Calculated properties

Y2IrI2 (space group P-3m1, trigonal) by r2SCAN+rVV10 → spectral width of the transparent region above the lowest plasmon frequency 0.00 eV, hyperbolic window width ΔE 0.19 eV, C*ab 7, CIE 1976 lightness (L*) 62, a* (CIE 1976 L*a*b*) -6, CIELAB yellow-blue coordinate b* 2
Li2PdH4 (space group I4/mmm, tetragonal) by G0W0 with spin-orbit coupling → computed band gap 3.0 eV